Task: estimate the DFT-PBEsol result for a neutral Ge vacancy (site 3 of 5) in SnGe5Si8 in R3m (42-atom cell) (remark: doubtful: a label or description may not fit the structure that was computed).
Answer: mean density of states in a window of roughly ±0.4 eV centred on EF 0.169 states/eV per atom

Task: estimate the DFT-r2SCAN result for IrO6Sc3 in No. 148.
Answer: lattice constant a 8.850 Å and unit-cell parameter c 10.37 Å